Simulation summary

Q: What does r2SCAN give for Sr₂(SO₃)(SO₄) (Cm, no. 8) (T = 300 K)?
A: The κL ∥ a (within one 100 nm grain) is 1.6 W m⁻¹ K⁻¹, the κL along b in a single 100 nm grain is 1.7 W m⁻¹ K⁻¹ and the κL along c in a single 100 nm grain is 2.1 W m⁻¹ K⁻¹.

Task: estimate the r2SCAN result for ZrAuGa (P-6m2).
Answer: Vzz(Au) 6.99 ×10²¹ V/m², EFG asymmetry parameter η at the Au site 0.00, unsigned quadrupole coupling constant (QCC) of Au 92.4 MHz and highest NQR transition frequency for Au 46.2 MHz

Q: What does r2SCAN give for CaScPt2 (P4/mmm)?
A: The Vzz(Pt) is -1.97 ×10²¹ V/m² and the EFG asymmetry parameter η at the Pt site is 0.00.

Task: estimate the r2SCAN result for the 189Os Mössbauer spectrum of KNiOs2O8 (C2/m).
Answer: quadrupolar coupling constant at the Os nucleus -7.63 mm/s, Vzz(Os) -10.7 ×10²¹ V/m² and EFG asymmetry parameter η at the Os site 0.51

Task: estimate the r2SCAN and r2SCAN+rVV10 result for Mg₄TeSe₃ (R3m, no. 160) (remark: signs depend on the cell's orientation).
Answer: 33 component of the linear electro-optic tensor r -0.20 pm/V

Q: What does r2SCAN with HSE06 band edges give for Al on Hf's site in Bi6HfO8(PO4)2 (C2) (in the growth that favours it most)?
A: The energy of defect formation with the Fermi level at the gap centre is -0.23 eV.

Task: estimate the r2SCAN result for Au-197 Mossbauer data on AuInSn (Pnma, no. 62).
Answer: quadrupole splitting ΔEQ of Au 0.14 mm/s

Q: What does r2SCAN shifted to the HSE06 gap give for FeN (Pmmn, no. 59)?
A: The direct contribution to the absorption coefficient at 589 nm is 7.7 per μm.

Task: estimate the r2SCAN+rVV10 result for the Mo₂C(101)/Sn(100) interface.
Answer: interfacial work of separation 2.25 J m⁻², work of adhesion (lesser of the work of separation and twice the metal surface energy) 1.19 J m⁻² and Young contact angle θY 0 degrees

Q: What does r2SCAN+rVV10 give for Ag₂PbIrCl₈ (P2/m, no. 10)?
A: The unsigned quadrupole coupling constant (QCC) of Ir is 78.0 MHz and the highest NQR transition frequency for Ir is 39.2 MHz.

Task: estimate the r2SCAN + SOC result for Cr₆Ni₁₆Si₇ G phase.
Answer: μ_orb of Cr (spins ∥ c) -0.004 μ_B and orbital contribution to the Cr magnetic moment with spins oriented along the a axis -0.006 μ_B

Task: estimate the r2SCAN result for CsIr₂As₂ (I4/mmm, no. 139).
Answer: Vzz(Ir) 11.4 ×10²¹ V/m² and EFG asymmetry parameter η at the Ir site 0.00

Q: What does PBE0 give for CePt (Cmcm, no. 63)?
A: The enthalpy of formation is -1.3 eV atom⁻¹.
As measured, CePt (Cmcm) has a formation enthalpy of -207.6 kJ/mol (298 K, high temperature calorimetry).

Task: estimate the DD-RSH-CAM result for a hydrogen interstitial defect in TmPtSb (F-43m, no. 216) (remark: 4f levels left out).
Answer: (0/−1) defect level above the top of the valence band 0.01 eV and (0/−1) defect level below the bottom of the conduction band 0.61 eV

Task: estimate the r2SCAN+rVV10 result for the ScN(001)/Au(111) interface (remark: this method failed its lab check).
Answer: Young contact angle θY 83 degrees

Task: estimate the r2SCAN result for SrNi₃Au₂ (P6/mmm, no. 191).
Answer: unsigned quadrupole coupling constant (QCC) of Ni 12.9 MHz, highest NQR transition frequency for Ni 6.50 MHz, Vzz(Au) -34.9 ×10²¹ V/m², EFG asymmetry parameter η at the Au site 0.00, unsigned quadrupole coupling constant (QCC) of Au 461 MHz and highest NQR transition frequency for Au 230 MHz

Q: What does r2SCAN give for BaMg₂AgAu (I4mm, no. 107)?
A: The Vzz(Au) is -12.1 ×10²¹ V/m² and the EFG asymmetry parameter η at the Au site is 0.00.

Q: What does r2SCAN give for BaMg₂IrGa (P4/mmm, no. 123)?
A: The shortest Ir–Ga bond length is 2.43 Å, the shortest Mg–Ir bond length is 2.54 Å and the shortest Ba–Mg bond length is 3.52 Å.

Task: estimate the r2SCAN result for Y3RhIr2Zn3 (P-62m).
Answer: unsigned quadrupole coupling constant (QCC) of Ir 416 MHz and highest NQR transition frequency for Ir 208 MHz

Task: estimate the HSE06 + SOC result for NiHf₂S₄ (Cm, no. 8).
Answer: 600 K conductivity-to-relaxation-time ratio (undoped) 0.0017 ×10¹⁸ per Ω m s and 900 K conductivity-to-relaxation-time ratio (undoped) 0.054 ×10¹⁸ per Ω m s

Q: What does r2SCAN give for BaIrSbO₆ (P312, no. 149)?
A: The unsigned quadrupole coupling constant (QCC) of Ir is 693 MHz and the highest NQR transition frequency for Ir is 347 MHz.

Q: What does r2SCAN give for La₃Pt (Cmcm, no. 63)?
A: The Vzz(Pt) is 26.6 ×10²¹ V/m² and the EFG asymmetry parameter η at the Pt site is 0.11.

Task: estimate the r2SCAN result for TaRuIrPt (Pmmm, no. 47).
Answer: EFG asymmetry parameter η at the Ta site 0.74 and Vzz(Ru) -2.37 ×10²¹ V/m²

Q: What does HSE06 + SOC give for hole carriers in CuAlSeS (I2₁2₁2₁, no. 24)?
A: The thermoelectric power at 600 K and a carrier density of 1e+18 cm⁻³ is 714 uV/K, the thermoelectric power at 600 K and a carrier density of 1e+19 cm⁻³ is 516 uV/K, the thermoelectric power at 600 K and a carrier density of 1e+20 cm⁻³ is 327 uV/K and the thermoelectric power at 600 K and a carrier density of 1e+21 cm⁻³ is 171 uV/K.

Q: What does r2SCAN give for Y₂PtS (R-3m, no. 166)?
A: The ρλ along the worst axis is 49.3 ×10⁻¹⁶ Ω m².

Q: What does r2SCAN + SOC give for ZrNb₂Fe₉ (R-3m, no. 166)?
A: The MAE per unit volume is 0.24 MJ/m³, the magnetic anisotropy energy (MAE) is 0.027 meV per magnetic atom, the magnetic anisotropy field HK is 0.46 T, the magnetic hardness parameter κ is 0.41 and the upper limit of the energy product is 315 kJ/m³.

Task: estimate the r2SCAN + SOC result for Ni₂IrGe (P4/mmm, no. 123).
Answer: μ_orb of Ni (spins ∥ c) 0.026 μ_B, m_orb(Ni) for M ∥ [110] 0.009 μ_B and m_orb(Ir) for M ∥ [110] 0.027 μ_B

Task: estimate the r2SCAN result for Rh₃Se₈ deposited on 6H-SiC(0001).
Answer: interface energy 1.31 J m⁻²

Q: What does r2SCAN + SOC give for MoCoGa (I4mm, no. 107)?
A: The MAE per unit volume is 0.059 MJ/m³ and the magnetic anisotropy energy (MAE) is 0.014 meV per magnetic atom.

Task: estimate the r2SCAN result for BaAu2Al (P63/mmc).
Answer: Vzz(Au) 26.7 ×10²¹ V/m² and EFG asymmetry parameter η at the Au site 0.00

Task: estimate the r2SCAN result for V5P3 (P63/mcm).
Answer: volume dependence of the magnetic moment, ∂ln m/∂ln V 22.4

Task: estimate the r2SCAN+rVV10 result for K₃Ce₃PuS₈ (R-3m, no. 166).
Answer: mean atoms-in-molecules (AIM) basin volume for K 21.8 Å3, mean atoms-in-molecules (AIM) basin volume for Ce 20.1 Å3, mean atoms-in-molecules (AIM) basin volume for Pu 19.9 Å3 and mean atoms-in-molecules (AIM) basin volume for S 35.0 Å3